DFT results

When Ti on Zr's site next to interstitial F in monoclinic ZrO2 (P21/c) (charge -2, spin 1/2, about C1 symmetry, nucleus: O with 2 Zr at 2.04 to 2.07 Å, 1 Ti at 2.13 Å and 1 F at 2.30 Å, 2.13 Å from the atom with the most spin) is calculated with r2SCAN on HSE06 geometries, the ¹⁷O quadrupole coupling constant is 2.51 MHz and the Voronoi atomic spin population ρ is 0.015 electrons. When Pd3 cluster adsorbed on clean NiAl(110) (most stable structure located, not reacted with the substrate) is calculated with RPBE (remark: the same calculation in r2SCAN+rVV10 missed its lab check; this method wrongly makes the bulk metal magnetic), the energy per atom above the bulk-metal reference is -0.15 eV. We ran HSE06 ΔSCF on an O atom (bonded to 2 Si at 1.66 to 1.67 Å and 1 La at 2.71 Å; 2.5 Å from the defect's centre; at the SiO2/HfO2 interface nearest the channel's upper face) at an O vacancy with added F (charge +1; at the SiO2/HfO2 interface nearest the channel's upper face) in a stack of HfO2/SiO2 doped with La on (001)-oriented Si (remark: atoms' shifts narrowly missed their lab check; one small model of the interface) and found that its XPS binding-energy shift of O 1s from the same atom's defect-free value is 0.91 eV. We ran r2SCAN molecular dynamics on the recoil ejection of HfCl4 from the surface of reconstructed clean m-HfO2(001) surface, subsequently with O exchanged for 2 Cl (5.7 per nm²) (outward-normal kick to the whole HfCl4 group incl. shared ligands, 2 Hf-O and 3 Cl-Hf bonds to the surface, Hf 2.26 Å below the highest atom, 1.06 nm² cell, 0 K, one trajectory, 6.713 eV recoil) (remark: may be off, as the trajectory didn't conserve energy well) and found that its restoring force on HfCl4 at 29.04 fs is 4.98 eV/Å, its restoring force on HfCl4 at 62.04 fs is 3.49 eV/Å, its restoring force on HfCl4 at 110.04 fs is 2.39 eV/Å, its restoring force on HfCl4 at 188.04 fs is 1.17 eV/Å, its restoring force on HfCl4 at 566.03 fs is -1.05 eV/Å and its restoring force on HfCl4 at 707.02 fs is -0.31 eV/Å.